V_C near the SiO$_{2}$/4H-SiC(1$\bar{1}$00) interface (4H-SiC side of interface 1, 0.2 Å deep, O_1Si_3 site) was studied in HSE06 (remark: one site in one model; the defect moves or rebonds away from this site; its rebonding leaves an atom further out short of a bond; this method missed its lab check), where its A$_{iso}$(C$\bar{1}$3) at the site of maximum spin density, q = +1 equals 107.1 MHz.